DFT results

When the (100) surface of Mg2Ag2In in P4/mbm (7.5 Å film) is calculated with HSE06, the calculated band gap is 0.0 eV.
We ran rVV10 on Ti2SiAsTe2 in P-4m2, No. 115 (remark: without LO-TO splitting) and found that its highest phonon wavenumber at q = 0 (without LO–TO splitting) is 329 cm-1.
We ran HSE06 on a Co-on-Pt substitution in Pt4Zr2HfSb4 in Fmm2, No. 42 (1 in 12) (remark: doubtful: a missing or small moment may come from starting with too little spin, or none) and found that its calculated largest energy gap near the Fermi level is 1.217 eV, its calculated energy of the lowest unoccupied state relative to the highest occupied state is 0.000 eV, its cell spin magnetic moment is 0.000 μB and its largest on-site spin moment is 0.000 μB.
When Al4Hf2ZrC6 in R3m is calculated with optB88-vdW, the D(E) averaged from about 0.4 eV below to about 0.4 eV above E_F is 0.134 states/eV per atom.
When CsRbBr2F2 in I4mm is calculated with PBEsol, the atomic volume is 28 Å³ per atom.
We ran PBEsol0 on a F-on-O substitution in GeCu2O4 in C2/c, No. 15 (1 in 16) and found that its calculated largest energy gap near the Fermi level is 2.269 eV and its calculated energy of the lowest unoccupied state relative to the highest occupied state is 0.000 eV.
When FeTiSi in P-62m, No. 189 is calculated with PBEsol (remark: doubtful: the average over energy may be far from the value at the Fermi level itself, and can even change the other way), the D(E) averaged from about 0.4 eV below to about 0.4 eV above E_F is 0.661 states/eV per atom and the spin polarization around the Fermi energy is 33.12 %.
We ran OFR2 on a neutral S vacancy (site 1 of 3) in Zn3HgS3Te in R3m, No. 160 (32-atom cell, from the pure elements) (remark: doubtful: it includes the strain energy of another functional's geometry) and found that its defect formation energy is 2.1 eV.